Task: estimate the DFT-r2SCAN result for MgCu2SiS2TeSe (P1).
Answer: ω_max(Γ) of the simulation cell 473.0 1/cm and MgCu2SiS2Se2–MgCu2SiS2Te2 mixing energy (C2 endmembers as reference) 6.890 meV atom⁻¹

Q: What does LAK give for Mg4NbPN6 (Cm, #8) (on the lattice of Mg4AsPN6)?
A: The calculated Eg^dir is 3.014 eV.

Q: What does DFT-PBEsol give for TiTa2Pt (Ama2, #40)?
A: The intrinsic resistivity at 300 K is 32.5 μΩ-cm.

Task: estimate the DFT-r2SCAN result for yttrium sulfide (Y2S3) (Fddd, #70) (on the lattice of Sc2S3).
Answer: low-frequency dielectric constant 13.7

Q: What does PBEsol+DMFT give for Nb3Ru6Mn2Fe (Immm)?
A: The calculated band gap Eg is 0.00 eV.

Task: estimate the WC result for MgHgS2 (C2/m, #12).
Answer: calculated Eg^dir 2.027 eV

Task: estimate the revTPSS result for Ag2CdSnTe4 (I-42m, #121) (remark: doubtful: it includes the strain energy of another functional's geometry).
Answer: enthalpy of formation -0.12 eV/atom

Q: What does LAK give for Sn2Si3C4Ge (P3m1, #156) (+1% uniaxial strain along [11-20])?
A: The electronic DOS in a window of about ±0.2 eV centered on the Fermi energy is 0.082 states/eV per atom.

Q: What does SevenNet-l3i5+D3(BJ) (machine-learned potential) give for LiZnNO4 (I-4, #82)?
A: The enthalpy of formation is -0.90 eV/atom.

Q: What does DFT-HSE06 give for TaRh (P4/mmm) (on the lattice of VRh)?
A: The calculated band gap Eg is 0.00 eV.
Experiment gives unstrained TaRh (phase not stated) a band gap of 0 eV (a metal, no gap).

Q: What does DFT-r2SCAN give for Mg3HgO4 (Cmmm, #65)?
A: The enthalpy of formation is -2.20 eV/atom.

Q: What does PET-OMat-S (machine-learned potential) give for HfMoN2 (P312, #149)?
A: The volume per atom is 11.0 Å3/atom.

Task: estimate the PET-OMat-S (machine-learned potential) result for CaMg2Cd2 (I4/mmm, #139) (remark: doubtful: the cell is unstable against strain in DFT).
Answer: elastic constant C11 27.29 GPa, elastic constant C12 41.89 GPa, elastic constant C13 25.32 GPa, elastic constant C33 64.44 GPa and elastic constant C44 17.85 GPa

Q: What does DFT (LDA) give for MoAl (Cm, #8) (on the lattice of VAl)?
A: The electronic DOS in a window of about ±0.2 eV centered on the Fermi energy is 0.687 states/eV per atom.

Task: estimate the r²SCAN+rVV10 result for AlSe2 (C2/m).
Answer: calculated band gap Eg 0.87 eV

Task: estimate the MS2 result for Ti2AlSi (P4/mmm, #123).
Answer: electronic DOS in a window of about ±0.2 eV centered on the Fermi energy 0.588 states/eV per atom and average vF 5.061 10⁵ m/s

Q: What does DFT-r2SCAN give for HgCdSe2 (Cm, #8) (at 4 GPa)?
A: The calculated band gap Eg is 0.27 eV.

Task: estimate the optPBE-vdW result for TaNbN (P4/nmm, #129).
Answer: electronic DOS in a window of about ±0.2 eV centered on the Fermi energy 0.592 states/eV per atom

Q: What does DFT-HSE06 give for Al2Ga2SbAs3 (Pmm2, #25) (+1.5% biaxial strain in the (001) plane) (remark: without LO-TO splitting)?
A: The highest Γ-point phonon frequency is 370 1/cm.

Q: What does r²SCAN+rVV10 give for Mg2Zn2HfSnO8 (C2/m, #12)?
A: The calculated band gap Eg is 3.22 eV.

Task: estimate the HLE16 result for Pb2Hg3Te5 (I-4m2) (on the lattice of Cd2Hg3Te5).
Answer: calculated band gap Eg 0.99 eV

Q: What does MACE-MPA-0 (machine-learned potential) give for Ca8AgPd3 (P422)?
A: The volume per atom is 28.9 Å3/atom.

Q: What does DFT-r2SCAN give for nickel diphosphide (NiP2) (Pnnm, #58)?
A: The λep is 0.118 and the 300 K electron mean free path is 26.82 nm.

Task: estimate the PET-MAD-S 1.6 (machine-learned potential) result for AlBAsSb (Pmm2, #25) (+1% biaxial strain in the (001) plane, other dimensions held).
Answer: strain energy per atom 2.065 meV atom⁻¹ and average of the two in-plane principal stresses (tension taken as positive) 1.572 GPa

Task: estimate the PET-MAD-S 1.6 (machine-learned potential) result for PdCl3F (Cm, #8).
Answer: bulk modulus K 33 GPa

Q: What does DFT-PBEsol give for Hf3Si3N8 (R-3m, #166)?
A: The electron effective mass is 0.48 m_e.

Q: What does DFT-PBEsol give for Sc6BiSb3Te2 (C2, #5) (remark: doubtful: it relaxed to a cell whose proportions differ from the given one's by over 8%)?
A: The volume per atom is 24.7 Å3/atom.

Q: What does AM05 give for NiSi2P3 (Imm2) (+3% uniaxial strain along [100])?
A: The electronic DOS in a window of about ±0.2 eV centered on the Fermi energy is 0.289 states/eV per atom.

Q: What does DFT (LDA) give for WNbRuCu (P2/m, #10)?
A: The enthalpy of formation is 0.10 eV/atom.

Q: What does DFT-r2SCAN give for NbV2Au9 (P-3m1, #164)?
A: The calculated band gap Eg is 0.00 eV.

Task: estimate the DFT-HSE06 result for AgInTe2O8 (C2/m, #12) (+3% biaxial strain in the (001) plane).
Answer: lowest optical phonon frequency at Γ (imaginary shown as negative) 33.19 1/cm

Task: estimate the DFT-PBEsol result for Fe2Co (C2/m, #12).
Answer: electronic DOS in a window of about ±0.4 eV centered on the Fermi energy 0.697 states/eV per atom, near-EF spin polarization -27.64 % and largest single-site spin moment (m_max) 2.608 μ_B